harmonic transition-state theory on rev-vdW-DF2 predicts that the reaction HCOOH* → HCO* + OH* on Rh(111) precovered with 1.3 hfac per nm² (1.57 nm² cell, hfac: hexafluoroacetylacetonate) (remark: this method missed its lab check on clean surfaces' barriers; the barrier may be too high, as the path starts above the reactants' lowest state) has a log10 of the forward rate constant in s⁻¹ (200 °C) of 6.7, a log10 of the forward rate constant in s⁻¹ (300 °C) of 7.7, a log10 of the forward rate constant in s⁻¹ (400 °C) of 8.4 and a log10 of the backward rate constant in s⁻¹ (300 °C, per site at unit coverages) of 6.8.